DFT results

* aqueous [Ge(C2H4O2)(OH)4]²⁻, octahedral, singlet, ligand bound by 2 alcohol O; ligand, in any protonation state: ethylene glycol: ωB97M-V/SMD//B3LYP-D4 with no outer waters HOMO energy -8.872 eV, LUMO energy level (E_LUMO, potentially a diffuse state) 0.976 eV, ΔE_solv (continuum model) -923.3 kJ/mol, molecular dipole moment referenced to the center of mass 4.91 D
* Ni2Si [Pnma], Sc on Si's site: RPBE on r2SCAN geometries (remark: not checked against measurements) dissolution energy of Sc with elemental bulk Sc and Si as reference states 0.58 eV
* HCOOH* → HCO* + OH* on CO-precovered Ru(10-15) (8.9 CO/nm²), surface cell area 1.35 nm²: harmonic transition-state theory on RPBE//rev-vdW-DF2 (remark: the layer rearranges into a higher form than its reference, and a lower one may exist; the barrier may be too high, as the path starts above the reactants' lowest state; the search may have missed a lower arrangement of the layer) log10 kb (s⁻¹ per site, unit coverages) at 300 °C 1.9
* amorphous Ga-Zn-O with Ga:Zn = 1:1, O atom (bonded to 2 Ga and 1 Zn; 3.51 Å from the defect) at interstitial H (charge -1; as a hydroxyl; nearest metals Zn at 2.3 Å, Zn at 2.4 Å, Ga at 2.6 Å, Zn at 2.9 Å and Ga at 2.9 Å): HSE06 on r2SCAN geometries (remark: such values missed their lab check; a learned potential made the glass; metals trap two of the electrons; includes a lasting rearrangement of the glass) oxygen-17 quadrupolar coupling C_Q 5.33 MHz
* As at the coincidence interface of Mo(001) with TiN(001), one solute atom per 0.79 nm², matched at 8:9 surface cells, rotated by 45°, TiN strained by -0.7% and -0.7%: r²SCAN (remark: not checked against measurements; an idealized interface, with no sites tried inside the TiN) E_seg^FS, solute from a bulk substitutional site in Mo to the TiN fracture surface (negative = binding) -0.42 eV
* the aqueous cleavage of the B-O bond of BF2-OSi(OH)3 (a cluster model of borosilicate glass) by H2F3⁻, 3 further explicit waters, etchant at 1 mol/L, associative path: ωB97M-V/SMD//B3LYP-D4 (remark: this method missed its lab check) electronic energy of the entrance-channel complex relative to the separated-reactant asymptote -69.3 kJ/mol, electronic energy of intermediate 1 (adduct) referenced to the infinitely separated reactants -109.0 kJ/mol, second-step (H transfer) transition-state electronic energy relative to the reactants at infinite separation -92.4 kJ/mol, ΔE_elec of INT2 (adduct) vs. separated reactants -95.0 kJ/mol, electronic energy of the third transition state relative to the separated reactants (B-F forms and B-O breaks) -46.9 kJ/mol, relative electronic energy of the product complex (separated reactants set to zero) -152.5 kJ/mol
* Al(N(CH3)2)2(dmap) adsorbed on Al/Cu-terminated η2-CuAl(001) (axes b < c < a), dmap: 1-dimethylamino-2-propoxide: optB88-vdW//rev-vdW-DF2 (remark: the same calculation in rev-vdW-DF2 missed its lab check) Ead (negative = bound) -3.44 eV, formation energy referenced to solid Al and gas-phase CH4, H2O, NH3 and H2 2.45 eV
* amorphous In-Ga-O with In:Ga = 3:1, O atom (bonded to 3 In and 1 Ga at 1.91 to 2.49 Å), quenched, defect-free, sample ID 6: r2SCAN with semicore states (remark: such values missed their lab check; a learned potential made the glass) oxygen-17 quadrupolar coupling C_Q -1.08 MHz